Computed values

Calculations on Sr3Rh3Sn (Cmcm) with r²SCAN yield a volume-normalized absorption cross section of a small nanosphere in water (400–700 nm) of 20 μm²/μm³ and a volume-normalized absorption cross section of a small nanosphere in water (700–1350 nm) of 6.4 μm²/μm³. Calculations on PdAu2Te4 (Imma) with r2SCAN+rVV10 yield a volume-normalized absorption cross section of a small nanosphere in water (400–700 nm) of 23 μm²/μm³ and a volume-normalized absorption cross section of a small nanosphere in water (700–1350 nm) of 5.2 μm²/μm³. With r2SCAN+rVV10, we obtain for Ta2PtSe6 (C2/m) a volume-normalized absorption cross section of a small nanosphere in water (400–700 nm) of 7.8 μm²/μm³ and a volume-normalized absorption cross section of a small nanosphere in water (700–1350 nm) of 4.9 μm²/μm³. Calculations on LaYAu (Amm2) with r²SCAN yield a volume-normalized absorption cross section of a small nanosphere in water (400–700 nm) of 23 μm²/μm³ and a volume-normalized absorption cross section of a small nanosphere in water (700–1350 nm) of 5.2 μm²/μm³. Calculations on YPtAl5 (P4/mmm) with r²SCAN yield a volume-normalized absorption cross section of a small nanosphere in water (400–700 nm) of 15 μm²/μm³ and a volume-normalized absorption cross section of a small nanosphere in water (700–1350 nm) of 5.6 μm²/μm³. With r²SCAN, we obtain for Sc2Se (P63/mmc) a volume-normalized absorption cross section of a small nanosphere in water (400–700 nm) of 17 μm²/μm³ and a volume-normalized absorption cross section of a small nanosphere in water (700–1350 nm) of 6.5 μm²/μm³. Calculations on UIr3 (Pm-3m) with r²SCAN yield a volume-normalized absorption cross section of a small nanosphere in water (400–700 nm) of 9.2 μm²/μm³ and a volume-normalized absorption cross section of a small nanosphere in water (700–1350 nm) of 3.8 μm²/μm³. With r²SCAN, we obtain for SrAgAu2Al2 (P-3m1) a volume-normalized absorption cross section of a small nanosphere in water (400–700 nm) of 23 μm²/μm³ and a volume-normalized absorption cross section of a small nanosphere in water (700–1350 nm) of 2.7 μm²/μm³. Calculations on Ba2Pd3AgGe4 (P-4m2) with r²SCAN yield a volume-normalized absorption cross section of a small nanosphere in water (400–700 nm) of 35 μm²/μm³ and a volume-normalized absorption cross section of a small nanosphere in water (700–1350 nm) of 5.2 μm²/μm³. With r2SCAN+rVV10, we obtain for PtTe2 (P63mc) a volume-normalized absorption cross section of a small nanosphere in water (400–700 nm) of 13 μm²/μm³ and a volume-normalized absorption cross section of a small nanosphere in water (700–1350 nm) of 4.0 μm²/μm³. With r²SCAN, we obtain for Mo2Rh5Pt2 (C2/m) a volume-normalized absorption cross section of a small nanosphere in water (400–700 nm) of 7.1 μm²/μm³ and a volume-normalized absorption cross section of a small nanosphere in water (700–1350 nm) of 2.1 μm²/μm³. Calculations on Li2NiSi3 (P63/mmc) with r²SCAN yield a volume-normalized absorption cross section of a small nanosphere in water (400–700 nm) of 11 μm²/μm³ and a volume-normalized absorption cross section of a small nanosphere in water (700–1350 nm) of 2.8 μm²/μm³.